First-principles data

Compound, Symmetry, Case, Theory, Remark, Energy barrier [eV]
aluminium, Fm-3m, "hop of a single Mg impurity into an adjacent Al vacancy, jump distance 2.83 Å, fractional displacement (0, 0.5, 0.5)", RPBE, not checked against measurements, 0.43
Zr3Al, Pm-3m, "vacancy-mediated Zr self-diffusion jump, jump distance 3.1 Å, fractional displacement (0.5, 0, 0.5)", RPBE, not checked against measurements, 0.99
columbium, Im-3m, "hop of a single Ge impurity into an adjacent Nb vacancy, jump distance 2.86 Å, fractional displacement (0.5, 0.5, 0.5)", DFT-r2SCAN, not checked against measurements, 0.74
lutetium monosilicide, Cmcm, "vacancy-mediated Lu self-diffusion jump, jump distance 3.75 Å, fractional displacement (0, 0, -1)", DFT-PBEsol, not checked against measurements, 3.39